| compound | space group | theory | RPA correction to the DFT formation energy [eV/atom] |
|---|---|---|---|
| Li2InO2F | Pmmn | derived from VASP (r2SCAN) and from the RPA on formation and cohesion (on r2SCAN's orbitals) | -0.007 |
| Ti6IrGa | Pm-3 | derived from VASP (r2SCAN) and from the RPA on formation and cohesion (on r2SCAN's orbitals) | 0.104 |
| ZrTi2Ni | Cmcm | derived from VASP (r2SCAN) and from the RPA on formation and cohesion (on r2SCAN's orbitals) | 0.041 |
| TiS2 | P-3m1 | derived from our DFT code (r2SCAN) and from the RPA on formation and cohesion (on r2SCAN's orbitals) | 0.097 |
| Rb2LiVS4 | Fddd | derived from our DFT code (r2SCAN) and from the RPA on formation and cohesion (on r2SCAN's orbitals) | 0.066 |
| Li6Nb2O7 | P-1 | derived from VASP (r2SCAN) and from the RPA on formation and cohesion (on r2SCAN's orbitals) | 0.023 |
| defect chalcopyrite HgGa2S4 | I-4 | derived from our DFT code (r2SCAN) and from the RPA on formation and cohesion (on r2SCAN's orbitals) | -0.02 |
| Y3GeSe2 | Immm | derived from our DFT code (r2SCAN) and from the RPA on formation and cohesion (on r2SCAN's orbitals) | 0.03 |
| Ti3Zn2 | I4/mmm | derived from VASP (r2SCAN) and from the RPA on formation and cohesion (on r2SCAN's orbitals) | 0.054 |
| Sr2FePdO6 | R-3 | derived from our DFT code (r2SCAN) and from the RPA on formation and cohesion (on r2SCAN's orbitals) | 0.066 |
| SrPt4Ge2 | P4_2/mnm | derived from our DFT code (r2SCAN) and from the RPA on formation and cohesion (on r2SCAN's orbitals) | 0.034 |
| calcite-type FeBO3 | R-3c | derived from our DFT code (r2SCAN) and from the RPA on formation and cohesion (on r2SCAN's orbitals) | -0.035 |
| CoIn2 | Fm-3m | derived from our DFT code (PBEsol) and from the RPA on formation and cohesion (on r2SCAN's orbitals) | 0.00 |
| Hf5MnRu4 | P4/mmm | derived from VASP (r2SCAN) and from the RPA on formation and cohesion (on r2SCAN's orbitals) | 0.02 |